{"compound": "Ti3NbC4", "space_group": "Pm-3m", "method": "PBE", "remark": "doubtful: it includes the strain energy of another functional's geometry", "E_mix (ref. TiC and NbC, both Fm-3m) [meV/atom]": -32.37}